At the r2SCAN ΔSCF on r2SCAN+rVV10 geometries level, an Al atom (bonded to 3 C, and to O of the surface) of intact adsorbed AlMe3 on hydroxylated (001) surface of anatase TiO2 with 4.7 terminal OH groups per nm² (adsorption density 0.78 nm⁻²) (remark: not checked against measurements; the real surface's full reconstruction is left out; at best metastable, as a reacted form is lower) shows a binding-energy shift ΔEB of the Al 2p3/2 level relative to Al with 3 C neighbors in gaseous Me3Al of -1.96 eV, an initial-state component of the Al 2p3/2 core-level shift (CLS) with respect to Al bonded to 3 C in the free AlMe3 molecule of -0.62 eV and a final-state part of the Al 2p3/2 CLS vs. Al bonded to 3 C in gas-phase trimethylaluminum of -1.34 eV.
At the DD-PBE0 on HSE06 geometries level, Nb on Hf's site next to interstitial F in monoclinic HfO2 (space group P21/c) (charge -1, spin 1/2, about C1 symmetry, nucleus: Nb with 7 O at 2.02 to 2.35 Å and 1 F at 2.50 Å, part of the defect and with the most spin) (remark: transition-metal guests' couplings missed their lab check; much of the isotropic part may be the PAW potential's error; the PAW potential put a test molecule's isotropic part far off; the orbital term is left out, and may be large) shows an isotropic HFCC of niobium-93 of -284 MHz.
According to rev-vdW-DF2, the band of the antisymmetric Si-C stretch of CH3 bonded to Si (mixed with the motion of the slab's own bonds; rock of CH3 bonded to Si; 2 modes per cell) at the reacting site before the step O-SiMe3* + AlMe3 → O-AlMe2* + SiMe4 (earlier: SiMe3(NMe2) binds at O-H and loses NMe2 as HNMe2) on hydroxylated (101) face of α-cristobalite SiO2 with 4.9 OH nm⁻² present as single silanols (cell area 1.6 nm²) (remark: such values missed their lab check in r2SCAN+rVV10; less sure, as it couples to atoms that were held) has an intensity-weighted mean harmonic frequency of 671 cm^-1.
At the r2SCAN on r2SCAN+rVV10 geometries level, a B atom (in BCl2; bonded to 2 Cl, and to Si of the surface) of the adsorbed product of the step Si-H* + BCl3 → Si-BCl2* + HCl on Si0.5Ge0.5(100)-(2×1), with one H on each dimer atom (coverage 0.82 per nm²) (remark: one random arrangement of the alloy; the product may have lower forms) shows a Q_Bader of B (ground state) of 0.81 e.
According to HSE06-D3(BJ)//r2SCAN+rVV10, the etch step *Mg + *OH + HF(g) → *Mg-F + H2O(g) (HF turning OH into H2O) on MgO(111) with a hydroxylated surface of 13.1 bridging OH/nm² (0.91 nm² surface cell) (remark: not checked against measurements) has a ΔE_ads prior to reaction (< 0 when bound) of -0.85 eV, an E_rxn (non-interacting products minus non-interacting reactants) of -0.87 eV, a ΔE_rxn from isolated reactants to adsorbed products (before desorption) of -1.49 eV and an E_des of the gaseous product of 0.61 eV.
According to r2SCAN+rVV10//rev-vdW-DF2, the reaction Ru(CH2CHCHCH2)(PhEt)* → Ru(cyclo[C(CHCH3)CHCHCHCHCH])(CH2CHCHCH2)* + H* on Ru(0001) precovered with 7.5 CO per nm² (1.59 nm² cell, PhEt: ethylbenzene) (remark: the same calculation in rev-vdW-DF2 missed its lab check on clean surfaces' barriers; an adsorbate's ring lies on the surface, and has nearly left its metal; an adsorbed state may be short-lived) has a transition-state energy relative to the adsorbed reactant of 0.70 eV.
At the binary-encounter-Bethe (BEB) theory on G0W0 levels//ωB97X-D3(BJ) level, gaseous Ru(C6H6)(C4H6) (name: (benzene)(butadiene)ruthenium) (remark: not checked against measurements) shows a σ_ion (total, electron impact, 8 eV) of 0.449 Å², a σ_ion (total, electron impact, 10 eV) of 2.15 Å², a σ_ion (total, electron impact, 12 eV) of 4.26 Å², a σ_ion (total, electron impact, 15 eV) of 8.27 Å², a σ_ion (total, electron impact, 20 eV) of 15.3 Å² and a σ_ion (total, electron impact, 30 eV) of 25.0 Å².
According to r²SCAN, an O atom (bonded to 2 Ga and 2 Zn; 3.28 Å from the defect) at interstitial H (charge -1; as H on metal; nearest metals Zn at 1.6 Å, Ga at 1.9 Å, Ga at 2.9 Å, Ga at 2.9 Å and Ga at 3.0 Å) in amorphous Ga-Zn oxide (Ga:Zn = 2:1) (remark: not checked against measurements; a learned potential made the glass; usually not the lowest form at this charge; without the cell's charged background, about 0.2 eV higher per unit of positive charge; with the core hole its sign may differ) has an initial-state ΔBE(O 1s) vs. the O mean in the defect-free film of -0.05 eV and an initial-state contribution to the O 1s binding energy shift, referenced to the same atom with no defect present of -0.20 eV.
At the LAK on r2SCAN geometries level, a Ga atom (with a share of the trapped electrons; neighbours O at 1.88, 1.95 and 1.95 Å; nearest metal In at 3.01 Å; 1.35 Å from the defect) at an O vacancy (charge 0; the missing O was bonded to 1 In and 2 Ga; nearest metals Ga at 1.3 Å, In at 1.9 Å, Ga at 2.0 Å, Zn at 3.3 Å and Ga at 3.4 Å) in amorphous In-Ga-Zn oxide (In:Ga:Zn = 1:4:1) (remark: such values missed their lab check; a learned potential made the glass; the sign means little, as η is near 1) shows a ⁷¹Ga NMR quadrupolar coupling parameter C_Q of -18.6 MHz and a quadrupolar asymmetry of 0.90.
According to RPBE//rev-vdW-DF2, the reaction cyclo[CCCH2CHCHCHCHCH2]* → cyclo[CCCH2CHCHCHCHCH]* + H* on Al/Cu-terminated θ-CuAl2(101) (remark: not checked against measurements) has an energy of reaction with all species adsorbed separately of -0.32 eV.
At the r2SCAN+rVV10 level, sphalerite-type Al0.67Sc0.33N with Mg and Si occupying 4.17% and 4.17% of the cation sublattice, respectively (σ = 0, single SQS configuration, Al28Sc16Si2Mg2N48) (remark: not checked against measurements) shows a lattice parameter a of 4.534 Å.
According to r²SCAN, an O atom (bonded to 1 In and 2 Ga; 2.20 Å from the defect) at interstitial H (charge -1; as a hydroxyl; nearest metals Ga at 2.3 Å, Ga at 2.6 Å, Zn at 2.6 Å, Ga at 2.7 Å and In at 2.9 Å) in amorphous multicomponent oxide with In, Ga and Zn cations in a mole ratio of 3:2:1 (remark: not checked against measurements; a learned potential made the glass; it may ionize in a larger cell; metals trap two of the electrons, and in HSE06 such forms are almost never as stable as charge +1; without the cell's charged background, about 0.2 eV higher per unit of positive charge; with the core hole its sign may differ) has an initial-state ΔBE(O 1s) vs. the O mean in the defect-free film of 0.39 eV and an initial-state contribution to the O 1s binding energy shift, referenced to the same atom with no defect present of 0.13 eV.
At the r2SCAN+rVV10 on rescaled r2SCAN geometries level, He trapped at a vacancy of Mo in trimolybdenum silicide (Mo3Si) (space group Pm-3n) (He coordination: 2 Mo + 4 Si) (remark: not checked against measurements) shows a ZPE-uncorrected E_bind(He_i–vacancy) with attraction taken as positive of 4.24 eV and a zero-point-corrected vacancy binding energy E_bind of interstitial He (ZPE from r2SCAN, positive when binding is favorable) of 4.25 eV.
At the rev-vdW-DF2 level, CH3N(CH3)CH2CHNCH3(ads) → CH3N(CH3)CH2CHNCH2(ads) + H(ads) on Al-terminated NiAl(100) (remark: not checked against measurements) shows an energy of reaction with all species adsorbed separately of 0.00 eV.
According to RPBE on r2SCAN+rVV10 geometries, an MFM capacitor at V = 0 (film: Pca21 Hf0.5Zr0.5O2 (001), both electrodes: TiN (111) with Ti termination) (8 cation planes thick, ordered alloy, rock-salt TiN strained to fit the film, abrupt single-domain model, polarization counted from cubic fluorite, with Mo in place of the metal of the electrode's first plane at its top interface) (remark: not checked against measurements; such voltages were far off in lab checks, mostly with the wrong sign) has a Vbi at D = 0 (top electron barrier minus bottom) of 0.90 V.
At the r2SCAN ΔSCF on HSE06+D3(BJ) geometries level, a Hf atom (bonded to 4 O at 1.94 to 2.01 Å and 1 Se at 3.15 Å; 4.6 Å from the defect's centre; 1.4 Å into the amorphous HfO2 from the interface) at an O vacancy with added H (charge +3; 0.9 Å into the amorphous HfO2 from the interface) in a stack of a-HfO2 on monolayer WSe2 (remark: atoms' shifts narrowly missed their lab check; one small model of the interface; includes a wider rearrangement of the stack; an unsure alignment; atoms move off their sites; the passivant doesn't stay bonded at the defect; the frozen core made Hf's shifts 21% too large in test molecules) shows a Hf 4f binding energy shift relative to the average inside the defect-free amorphous HfO2 of 0.35 eV.